compound  system  method  remark  transition level above valence band (-2/-3) [eV]  transition level below conduction band (-2/-3) [eV]
beta-Si3N4  Si on the N site paired with a Mg dopant on a Si site, N site with 3 Si ligands, mean bond length 1.74 Å, net spin moment 1 μB when the charge is -2 and 0 μB when it is -3  r²SCAN  the pair isn't bound at some charges; this method missed its lab check  3.69  1.30